Computed values

| Formula | Case | Functional | Lattice parameter along the a axis [Å] | Unit-cell parameter c [Å] | Mean distance between the dopant and its 6 nearest neighbours [Å] | Relative change in volume per atom [%] |
|---|---|---|---|---|---|---|
| 2H-AgAlO2 | arsenic substituting for aluminum (As_Al), 1 in 8 | DFT-HSE06 | 2.934 | 12.27 | 2.075 | 3.646 |